With r²SCAN, we obtain for the (0001) face of Ti3SnN2 (titanium tin nitride) (space group #194) a γ_surf of 1.47 J/m^2. Calculations on ZrSnSe4 (zirconium tin selenide) (space group #44) with rev-vdW-DF2 yield a ρ_calc of 5.55 g/cm^3 and an energy above the convex hull of competing phases of 38 meV/atom. With r²SCAN, we obtain for SrNi2Al9 intermetallic (space group #191) a ρ_calc of 3.55 g/cm^3, an energy above the convex hull of competing phases of -4 meV/atom, a cohesive energy E_c of 4.01 eV atom⁻¹ and a density of states at the Fermi level of 0.30 per eV per atom. With r²SCAN with the gap of HSE06, with independent particles, we obtain for rankinite (Ca3Si2O7) an optical constant k of the film at 193 nm of 0.00 and a film refractive index at 193 nm of 1.89. With r²SCAN+U, we obtain for TlCrS2O8 (space group #12) (remark: the magnetic order is undecided) a net spin moment of 0.25 μB/atom. Calculations on the (100) surface of In3GaP4 (space group P-43m) with r²SCAN+rVV10 yield a WF of 4.78 eV. With Boltzmann equation in r²SCAN, with Be's mass set to 40, we obtain for BeB2C2 (space group Pmmn) (temperature: 300, grain: 20, mass of: Be, mass: 40.0) an average lattice thermal conductivity at 300 K (BTE, r2SCAN) with the atomic mass of one element changed of 52.36 W m-1 K-1, a lattice thermal conductivity along the most conductive direction at 300 K (BTE, r2SCAN, atomic mass of one element changed) of 64.46 W m-1 K-1, a lattice thermal conductivity along the least conductive direction at 300 K (BTE, r2SCAN, one element's atomic mass modified) of 32.13 W m-1 K-1, a ratio of κ_ph along the most conductive direction to that along the least conductive at 300 K with one element assigned a different mass (Boltzmann transport, r²SCAN meta-GGA) of 2.01, an orientationally averaged lattice thermal conductivity κ_l at 300 K with monoisotopic elements and mass substitution on one species (Peierls–Boltzmann equation, r2SCAN) of 57.58 W m-1 K-1 and a mean relative phonon linewidth at 300 K (BTE, r2SCAN, one element's mass changed) of 0.83 %. Calculations on NaAuGe (sodium gold germanide) (space group #62) with r²SCAN yield an elastic shear modulus of 23 GPa and a Young's modulus of 62 GPa. Calculations on the (110) face of Li3YIn4 intermetallic (space group #229) with r²SCAN+rVV10 yield a γ_surf of 0.78 J/m^2. Calculations on rock-salt TiN (space group Fm-3m) with the RPA on formation and cohesion (on r²SCAN's orbitals) (remark: from hcp Ti) yield a RPA formation energy of -1.76 eV atom⁻¹. Measurements on it find a formation enthalpy of -338 kJ/mol (rock-salt (B1), 293 K). Calculations on Li3CdTl2 intermetallic (space group #123) with the bands' velocities (r²SCAN, with PBEsol's spin-orbit correction) yield a plasma frequency (r2SCAN, with any SOC correction) of 6.97 eV. Calculations on Sc4Sb3S (space group #65) with r²SCAN yield a formation enthalpy of -1.31 eV atom⁻¹. Calculations on LiBeSb (space group P63mc) with HSE06 yield a net spin moment of 0.00 μB/atom. With r²SCAN with independent particles and HSE06's gap, at long wavelengths, we obtain for CuPt-ordered AlGaAs2 (space group #160) an IPA birefringence Δn(0) in the static limit of 0.010 and a static refractive index in the independent-particle approximation of 3.03. Calculations on BiScO4 (space group I41md) with r²SCANh, of the electrons alone, at long wavelengths yield an optical birefringence of 0.084 and a refractive index of 2.228. With r²SCAN, we obtain for the (0001) face of RbSc3Se4 (rubidium scandium selenide) (space group #194) a γ_surf of 0.44 J/m^2.